Computed values

Q: What does HSE06 on r²SCAN geometries give for an O atom (of a hydroxyl; neighbours Zn at 1.98 Å (which has 4 O), Zn at 1.99 Å (5 O), In at 2.13 Å (5 O); H at 1.030 Å; 1.03 Å from the defect) at interstitial H (charge +1; as a hydroxyl; nearest metals Zn at 2.4 Å, Zn at 2.5 Å, Zn at 2.6 Å, Ga at 2.6 Å and In at 2.6 Å) in a-InGaZnO4 (cooling rate 270 K/ps) (remark: such values missed their lab check; a learned potential made the glass)?
A: The quadrupole coupling C_Q of ¹⁷O is -2.80 MHz and the field-gradient asymmetry η is 0.12.